Calculated properties

When Li2AlIrO4 (P2/m) (-2% biaxial strain in the (100) plane) is calculated with r²SCAN, the lattice parameter a is 5.053 Å, the b lattice parameter is 2.873 Å, the unit-cell parameter c is 5.062 Å, the ρ_calc is 7.108 g cm⁻³, the ⟨d_NN⟩ is 1.975 Å and the smallest first-neighbour distance of oxygen is 1.879 Å.

We ran HSE06 on NaK2I3 (Immm, No. 71) and found that its lattice parameter a is 4.861 Å, its b lattice parameter is 6.992 Å, its unit-cell parameter c is 14.73 Å, its ρ_calc is 3.196 g cm⁻³, its ⟨d_NN⟩ is 3.396 Å and its average distance d_avg from I to the 6 nearest atoms is 3.472 Å.

We ran r²SCAN on Zr3N2 (R-3c, No. 167) and found that its lattice parameter a is 5.647 Å, its unit-cell parameter c is 15.71 Å, its ρ_calc is 6.928 g cm⁻³ and its ⟨d_NN⟩ is 2.267 Å.

We ran rVV10 on Ge6SSeTe4 (P3m1) and found that its lattice parameter a is 4.164 Å, its unit-cell parameter c is 21.75 Å, its ρ_calc is 5.375 g cm⁻³ and its ⟨d_NN⟩ is 2.798 Å.